Simulation summary

With r2SCAN+D3(BJ), we obtain for SrCa3P2 [R-3m] a density of 2.071 g/cm³, a mean distance to the nearest neighbour of 2.844 Å, a lattice constant a of 8.495 Å, a lattice constant c of 20.77 Å, a mean distance from Sr to its 3 nearest neighbours of 2.980 Å and a mean distance from Ca to its 3 nearest neighbours of 2.826 Å.
Calculations on Ga7P3Bi2Sb2 [R3m] with r²SCAN yield a density of 5.702 g/cm³, a mean distance to the nearest neighbour of 2.494 Å, a lattice constant a of 4.176 Å, a lattice constant c of 71.89 Å and a mean distance from the Ga site to its 4 nearest neighbours of 2.565 Å.
With r²SCAN, we obtain for Cs2KNaOI2 [Immm] a density of 3.724 g/cm³, a mean distance to the nearest neighbour of 2.917 Å, a lattice constant a of 4.844 Å, a lattice constant b of 5.795 Å, a lattice constant c of 18.99 Å and a mean distance from K to its 2 nearest neighbours of 2.897 Å.
Calculations on VW2CN2 [Amm2] with r²SCAN yield a density of 13.01 g/cm³, a mean distance to the nearest neighbour of 2.142 Å, a lattice constant a of 2.786 Å, a lattice constant b of 2.856 Å, a lattice constant c of 14.71 Å and a mean distance from the V site to its 6 nearest neighbours of 2.140 Å.